Task: estimate the r²SCAN+rVV10 result for CuSi2N3 (Cmc21, No. 36).
Answer: formation energy per atom -0.92 eV atom⁻¹

Q: What does r²SCAN give for Sn2Si5O12 (I-42m, No. 121)?
A: The formation energy per atom is -2.55 eV atom⁻¹.

Task: estimate the r²SCAN result for NaRh3Ga2 (P-3m1, No. 164).
Answer: formation energy per atom -0.41 eV atom⁻¹

Task: estimate the r²SCAN+U result for NiSnO3 (R3c).
Answer: formation energy per atom -1.65 eV atom⁻¹

Task: estimate the r²SCAN result for LiBa2WO6 (Fm-3m, No. 225).
Answer: formation energy per atom -2.62 eV atom⁻¹

Task: estimate the r²SCAN+rVV10 result for Sr6O5Cl2 (R-3m, No. 166).
Answer: formation energy per atom -2.92 eV atom⁻¹

Task: estimate the r²SCAN+rVV10 result for SiAs4Se8 (F-43m, No. 216).
Answer: formation energy per atom -0.17 eV atom⁻¹

Task: estimate the r²SCAN result for LiMgRuIrSi2 (P2221, No. 17).
Answer: formation energy per atom -0.59 eV atom⁻¹

Task: estimate the optB86b-vdW result for NbBr2 (I4/m, No. 87).
Answer: formation energy per atom -0.76 eV atom⁻¹

Q: What does r²SCAN+rVV10 give for Pt8CuAg15 (Cm, No. 8)?
A: The formation energy per atom is 0.01 eV atom⁻¹.

Task: estimate the r²SCAN result for ScInS3 (Pnma, No. 62).
Answer: formation energy per atom -1.44 eV atom⁻¹

Task: estimate the r²SCAN result for VMn2Ir3Au2 (Pmma, No. 51).
Answer: formation energy per atom -0.40 eV atom⁻¹

Task: estimate the r²SCAN result for NaLiTlMgSbSe4 (R3m).
Answer: formation energy per atom -0.95 eV atom⁻¹

Q: What does r²SCAN give for ScPO4 (I41/a)?
A: The formation energy per atom is -3.06 eV atom⁻¹.

Q: What does r²SCAN give for Ti2CuAg (P4/nmm)?
A: The formation energy per atom is -0.09 eV atom⁻¹.

Q: What does r²SCAN+D4 give for La5Au2Bi3Sb2 (R3m, No. 160)?
A: The formation energy per atom is -1.21 eV atom⁻¹.

Task: estimate the r²SCAN+rVV10 result for CaSc2Se4 (R-3m).
Answer: formation energy per atom -2.02 eV atom⁻¹

As measured, CaCrO4 (I41/amd) has a formation enthalpy of -1379 kJ/mol (tetragonal).
Q: What does r²SCAN+rVV10 give for zircon-type CaCrO4?
A: The formation energy per atom is -2.56 eV atom⁻¹.

Task: estimate the r²SCAN result for HoAl2 (Fd-3m, No. 227).
Answer: formation energy per atom -0.58 eV atom⁻¹

When MgCl2 (R-3m) is measured, the formation enthalpy is -2.22 eV/atom (standard enthalpy, from Born-Haber cycle data).
Q: What does r²SCAN give for MgCl2 (P42/mnm)?
A: The formation energy per atom is -2.14 eV atom⁻¹.

Task: estimate the r²SCAN result for Rb3Sc2AlF12 (P-1, No. 2).
Answer: formation energy per atom -3.82 eV atom⁻¹

Q: What does HSE06 give for ZrGe7O16 (I-4, No. 82)?
A: The formation energy per atom is -1.88 eV atom⁻¹.

In experiments on B2O3 (phase not stated), the formation enthalpy is -302 kcal/mol, or -2.619 eV/atom (298 K, crystalline).
Q: What does r²SCAN give for beta-B2O3 (Cmc21)?
A: The formation energy per atom is -2.53 eV atom⁻¹.

Task: estimate the r²SCAN result for MgScAlSe4 (P4122, No. 91).
Answer: formation energy per atom -1.46 eV atom⁻¹

Task: estimate the r²SCAN+rVV10 result for K2Sr4Ti5O14Cl2 (Fmm2, No. 42).
Answer: formation energy per atom -3.27 eV atom⁻¹

Task: estimate the r²SCAN result for SrCa3Sn6Ge2P8 (R-3m).
Answer: formation energy per atom -0.56 eV atom⁻¹

Q: What does r²SCAN give for Sc3Zr2PbB8Bi (P3m1)?
A: The formation energy per atom is -0.81 eV atom⁻¹.

Task: estimate the r²SCAN+rVV10 result for monoclinic InVO4 (C2/m, No. 12).
Answer: formation energy per atom -2.29 eV atom⁻¹

Task: estimate the r²SCAN result for MoMnP (P-62m, No. 189).
Answer: formation energy per atom -0.49 eV atom⁻¹

Task: estimate the r²SCAN result for Hf2NS (P63/mmc).
Answer: formation energy per atom -1.65 eV atom⁻¹

Task: estimate the r²SCAN result for Sc6Ta2C7 (C2/m, No. 12).
Answer: formation energy per atom -0.71 eV atom⁻¹

Q: What does r²SCAN give for La2NiO4 (P42/ncm, No. 138)?
A: The formation energy per atom is -2.97 eV atom⁻¹.